Simulation summary

With sX-LDA, we obtain for Ga2AlB2N5 (R3m, No. 160) a calculated smallest direct gap of 4.214 eV.
Calculations on Bi2O2S (Pnnm, No. 58) with HSE06 hybrid DFT yield a calculated smallest direct gap of 2.094 eV.